| crystal | space group | system | theory | result |
|---|---|---|---|---|
| Si | #227 | As_i at the 90° Shockley partial, Burgers vector 1/6⟨112⟩, line along ⟨110⟩, glide plane (111), core structure: glide set, with the single-period reconstruction, one defect per 15.4 Å of line | r²SCAN | shortest interatomic distance to As at the core in charge state 0 2.27 Å; Loewdin partial charge of the arsenic atom at the dislocation core, for overall defect charge 0 -0.10 e; Hirshfeld-projected atomic moment of arsenic at the dislocation core for defect charge 0 0.01 μB; core-centre distance of the minimum-energy site, charge 0 0.6 Å; excess Voronoi volume, in the undecorated dislocation core, of the lowest-energy site for defect charge 0 1.2 % |
| Hf | #194 | As_Hf at the (0001) I2 stacking fault | r²SCAN | d_min(As–X) at the site nearest the fault plane, X = any neighboring atom 3.071 Å; As nearest-neighbour distance far from the fault plane 3.077 Å; defect relaxation volume away from the fault, in the bulk-like region -10.0 Å³ |